{"compound": "Cl6 Ge1 Mn1 Tl2", "space_group": "No. 148", "method": "DFT (r2SCAN)", "remark": "not the ground state", "highest spin moment of any atom [μB]": 4.522}